| Compound | Space group | Theory | Calculated minimum direct band gap [eV] | Calculated energy gap including spin-orbit interaction [eV] |
|---|---|---|---|---|
| K2AuTaS4 | No. 70 | r²SCAN+rVV10 | 2.48 | 2.40 |